Computed values

Bi2SSe2 [Pnma, #62], (100) face, 11.5-Å-thick slab / TASK / computed direct gap E_g,dir 2.052 eV
PdK2S2, film with its surfaces parallel to the (100) planes, film thickness ~9 Å / DFT-PBEsol / E_vac − E_F 2.84 eV
SnPdBa [P213, #198], (001) face, 3.5-Å-thick slab / DFT-r2SCAN / computed energy band gap 0.00 eV
CuNi4Pt5 [P4/mmm, #123] / EAM (force field) / atomic volume 12.6 Å^3/atom
PtS4F [P-1, #2], Br atom occupying a F lattice site (Br_F), substituted fraction x = 1/4 / GW (G₀W₀@r²SCAN) / computed width of the largest electronic gap close to E_F 2.699 eV / computed E_LUMO − E_HOMO 2.699 eV
orthorhombic MnKF3 [Pnma, #62], O atom occupying a F lattice site (O_F) (3-fold site), 4.17% O substitution / DFT-r2SCAN (remark: not the ground state) / lattice constant a 5.838 Å / b-axis lattice constant 8.382 Å / length of lattice vector c 5.837 Å / average distance from the dopant site to its 2 nearest neighbors 1.892 Å / atomic volume change ΔΩ/Ω_0 -1.951 %
ordered InAs0.375Sb0.625 [P-1, #2] / DFT-r2SCAN / bulk modulus B 57 GPa
Sn2Ta [P6222, #180] / r²SCAN+SOC / near-Fermi-level density of states (DOS, window half-width ≈ 0.2 eV) 0.471 states/eV per atom
SnIn6Ba2 [P-3m1, #164] / DFT-HSE06 / computed energy band gap 0.00 eV
Na [Im-3m, #229], neutral C in an interstitial position (C_i), 32-atom supercell, referenced to the pure elements / DFT-r2SCAN / formation energy 3.65 eV
Sc2Sn3Bi [I41/amd], Sb substituting for Sn (next to 2 Bi, 6 Sc and 4 Sn), 1 in 12 / OFR2 (remark: doubtful: it includes the strain energy of another functional's geometry) / energy of substitution -0.19 eV
LaSr2O3 [C2/m, #12] / DFT-r2SCAN / near-Fermi-level density of states (DOS, window half-width ≈ 0.4 eV) 0.263 states/eV per atom
MnTiS4 [P2/m, #10], ultrathin sheet, 1-layer / rVV10 / ΔE_f -0.96 eV atom⁻¹
cubic La2O3, K atom occupying a La lattice site (K_La) (site 1 of 2), substituted fraction x = 1/16 / DFT-PBEsol (remark: doubtful: the moment doesn't fit the electron count, so bands are partly filled on this k-mesh) / computed width of the largest electronic gap close to E_F 3.494 eV / computed E_LUMO − E_HOMO 0.000 eV; vs observed: La2O3 (C-form, Ia-3): optical gap = 5.6 eV (film, onset of strong absorption, UV absorption edge)
Si2CGe [C2, #5], (100) face, 12.0-Å-thick slab / DFT-HSE06 / ionization potential 5.28 eV
RuZrSb [F-43m, #216], Pb atom occupying a Sb lattice site (Pb_Sb), 12.5% Pb substitution / DFT-HSE06 / near-Fermi-level density of states (DOS, window half-width ≈ 0.4 eV) 0.905 states/eV per atom
SrBiO3 [R-3] / DFT-HSE06 / ΔE_f -1.82 eV atom⁻¹
ordered Ta0.25Nb0.75As0.125P0.875 [Amm2, #38], neutral P self-interstitial (P_i), 32-atom supercell / DFT-PBEsol / computed E_LUMO − E_HOMO 0.000 eV
Cu2La2Mg [P4/mbm, #127], (101) face, 7.0-Å-thick slab / DFT-PBEsol / E_vac − E_F 2.95 eV
Sn2Si9C [P3m1], Co substituting for Si (site 6 of 9), 1 in 27 / DFT (LDA) / near-Fermi-level density of states (DOS, window half-width ≈ 0.4 eV) 0.206 states/eV per atom
VTi3 [Cmcm, #63] / SCAN+rVV10 / near-Fermi-level density of states (DOS, window half-width ≈ 0.2 eV) 1.133 states/eV per atom
MnAc2O2Se2 [P-1, #2], neutral Se self-interstitial (Se_i), 28-atom supercell / DFT-PBEsol / computed width of the largest electronic gap close to E_F 0.622 eV / computed E_LUMO − E_HOMO 0.622 eV
AlNi6Fe [P4/mmm, #123] / DFT-r2SCAN / net spin moment 0.77 μB per atom
RhIr4 [C2/m, #12], Pd atom occupying a Rh lattice site (Pd_Rh), substituted fraction x = 1/6 / optPBE-vdW / near-Fermi-level density of states (DOS, window half-width ≈ 0.4 eV) 1.043 states/eV per atom
MgKSbBr4Cl2 [C2, #5] / SCAN / energy relative to the composition-weighted average of KMgSbCl6 and KMgSbBr6 in their P312 forms -0.605 meV per atom
CaSrGeO4 [Cmcm, #63] / DFT-HSE06 / ΔE_f -2.53 eV atom⁻¹
Ag2Y3Si4 [C2/m, #12] / DFT-r2SCAN / near-Fermi-level density of states (DOS, window half-width ≈ 0.4 eV) 0.345 states/eV per atom
Sc2Y2BBr5 [C2/m, #12], neutral Y on the Sc site (Y_Sc), 30-atom supercell, referenced to the pure elements / MACE-MPA-0 (machine-learned potential) / formation energy -0.20 eV
Zr3NbCu2 [P4/mmm], neutral Nb vacancy, 24-atom cell / DFT-r2SCAN / near-Fermi-level density of states (DOS, window half-width ≈ 0.4 eV) 1.115 states/eV per atom
Ni3Pd2PtMnFe [Pm, #6] / r²SCAN+rVV10 / computed energy band gap 0.00 eV
Cu2YMg2Ge2 [R-3m, #166], (11-20) face, 8.4-Å-thick slab / DFT-HSE06 / near-Fermi-level density of states (DOS, window half-width ≈ 0.2 eV) 0.162 states/eV per atom
Al2Ag3Au8 [Cmmm, #65], Sn atom occupying an Al lattice site (Sn_Al), substituted fraction x = 1/4 / r²SCAN+SOC (remark: doubtful: it includes the strain energy of another functional's geometry) / energy of substitution 1.25 eV